First-principles data

According to RPBE on r2SCAN geometries, Fe migration by the interstitial mechanism in WSi2 (space group I4/mmm) (remark: not checked against measurements; may not be converged with the cell's size; a lower path may be missing) has a solution energy at the highest saddle (against bulk Fe) of 6.06 eV.

At the optB86b-vdW on r2SCAN geometries level, Pd_i diffusion in elemental tantalum (Ta) (space group P42/mnm) (remark: not checked against measurements) shows a solution energy at the highest saddle (against bulk Pd) of 3.50 eV.

According to r2SCAN, Fe_i diffusion in hafnium metal (Hf) (space group P63/mmc) (remark: not checked against measurements) has a solution energy at the highest saddle (against bulk Fe) of 2.21 eV.